When a (11-20)-oriented slab of CMo2 (about 10 Å thick, with W for the outermost Mo) is calculated with HSE, the density of electronic states g(E) within roughly 0.2 eV on either side of the Fermi level is 0.521 states/eV per atom. We ran r2SCAN+rVV10 on the (010) surface of La8AgSn2 (C2/m) (8.0 Å film) and found that its density of electronic states g(E) within roughly 0.2 eV on either side of the Fermi level is 1.195 states/eV per atom.